First-principles data

ordered Hg0.5Cd0.5Te in P-4m2, #115, holes in the valence band
functional: r2SCAN + spin-orbit coupling
remark: The undoped crystal's own electrons and holes change the coefficient by 10 μV/K or more up to 10¹⁸ per cm³ at 300 K, up to 10¹⁹ at 600 K and up to 10¹⁹ at 900 K, and the second set's often at heavier doping and lower temperature too. Those values, of which some even have their sign reversed, hang on the gap, and on giving electrons and holes the same relaxation time. r2SCAN usually makes a gap too narrow. HSE06 gives these bands a gap of 0.45 eV
S (900 K, doping 1e+18 cm⁻³): -67 μV/K
S (900 K, doping 1e+19 cm⁻³): 80 μV/K
S (900 K, doping 1e+20 cm⁻³): 208 μV/K
S (900 K, doping 1e+21 cm⁻³): 87 μV/K

CrO8S2Sn in C2/m, #12
functional: r2SCAN+U
remark: has imaginary modes; without LO-TO splitting
highest Γ-point phonon frequency: 1274 cm^-1

GaTa(PO4)2(SO4) in Cc
functional: DFT (r2SCAN)
remark: has imaginary modes; without LO-TO splitting
highest Γ-point phonon frequency: 1350 cm^-1

NiO7P2 in P2_1, #4
functional: r2SCAN+U
maximum TSM electromechanical coupling k²: 2.9 %
maximum clamped-film piezoelectric constant e31,f: 0.56 C m⁻²
maximum thin-film energy harvesting figure of merit: 3.3 GPa

CH10AlFN2O6P2 in Cmcm, #63
functional: r2SCAN and r2SCAN+rVV10
high-frequency dielectric constant ε∞: 2.35
ε_ionic: 2.71
refractive index: 1.53
Δn: 0.031
sub-bandgap reflectance: 0.044
optical polarizability: 15.9 Å³ per formula unit

PbSb2Te4 in R-3m, #166, evaluated at temperature T = 300 K
functional: r2SCAN+rVV10
lattice heat conductivity: 1.1 W/mK
lattice contribution to thermal conductivity in the isotopically pure limit: 1.1 W/mK
lattice thermal conductivity κL for 100 nm grains: 0.88 W/mK
lattice thermal diffusivity αL: 0.87 mm²/s
isochoric heat capacity Cv: 1.23 MJ/(m³ K)
heat-capacity-weighted anharmonic phonon linewidth as a percentage of frequency: 3.9

KLaNaNbO5 in P4/nmm, #129
functional: DFT (r2SCAN)
root-mean-square displacement of niobium along the c axis at 298 K: 0.068 Å
rms vibrational amplitude of niobium in a direction perpendicular to c at 298 K: 0.072 Å
root-mean-square displacement of oxygen along the c axis at 298 K: 0.113 Å
rms vibrational amplitude of oxygen in a direction perpendicular to c at 298 K: 0.094 Å

F7SbZn in Imma, #74, negative charge carriers (e⁻)
functional: r2SCAN + spin-orbit coupling
max. power factor/τ (T = 300 K): 3.6 ×10¹⁰ W/(m K² s)
max. power factor/τ (T = 600 K): 9.6 ×10¹⁰ W/(m K² s)
max. power factor/τ (T = 900 K): 17 ×10¹⁰ W/(m K² s)

alpha-BaO8P2Zr, negative charge carriers (e⁻)
functional: r2SCAN + spin-orbit coupling
S (900 K, doping 1e+18 cm⁻³): -773 μV/K
S (900 K, doping 1e+19 cm⁻³): -574 μV/K
S (900 K, doping 1e+20 cm⁻³): -376 μV/K
S (900 K, doping 1e+21 cm⁻³): -173 μV/K

vanadium gallium carbide V3GaC2 in P6_3/mmc, #194
functional: DFT (r2SCAN)
average on-site harmonic force constant for vanadium: 277 N/m
average on-site harmonic force constant for gallium: 110 N/m
average on-site harmonic force constant for carbon: 292 N/m

BaOSb2Sr3 in I4mm, #107, holes in the valence band
functional: HSE06 + spin-orbit coupling
S (300 K, doping 1e+18 cm⁻³): 416 μV/K
S (300 K, doping 1e+19 cm⁻³): 225 μV/K
S (300 K, doping 1e+20 cm⁻³): 67 μV/K
S (300 K, doping 1e+21 cm⁻³): 21 μV/K

CdInPSe in R3m
functional: r2SCAN+rVV10
remark: without LO-TO splitting
highest Γ-point phonon frequency: 307 cm^-1

As4CdGe2Zn in I-4, #82, holes in the valence band
functional: r2SCAN + spin-orbit coupling
remark: The undoped crystal's own electrons and holes change the coefficient by 10 μV/K or more up to 10¹⁹ per cm³ at 600 K and up to 10¹⁹ at 900 K, and the second set's often at heavier doping and lower temperature too. Those values, of which some even have their sign reversed, hang on the gap, and on giving electrons and holes the same relaxation time. r2SCAN usually makes a gap too narrow. HSE06 gives these bands a gap of 0.69 eV
S (600 K, doping 1e+18 cm⁻³): 121 μV/K
S (600 K, doping 1e+19 cm⁻³): 351 μV/K
S (600 K, doping 1e+20 cm⁻³): 190 μV/K
S (600 K, doping 1e+21 cm⁻³): 81 μV/K

BCeS3 in Pna2_1, #33, evaluated at temperature T = 300 K
functional: DFT (r2SCAN)
phonon thermal conductivity along the a axis: 1.0 W/mK
b-direction phonon thermal conductivity kph: 1.2 W/mK
c-axis lattice thermal conductivity: 1.9 W/mK

Ag3NbS2Se2 in Cmm2, #35
functional: DFT (r2SCAN)
powder d_eff: 4.10 pm/V
d_max for E(2ω) ∥ E(ω): 6.08 pm/V
Miller δ: 0.056 pm/V

AgAs2In3S2 in P-4m2, #115, evaluated at temperature T = 600 K
functional: r2SCAN+rVV10
intragrain lattice thermal conductivity along a for a grain size of 100 nm: 0.88 W/mK
intragranular κ_lat along the b axis (grain size 100 nm): 0.88 W/mK
phonon thermal conductivity in the c direction inside one 100 nm grain: 0.28 W/mK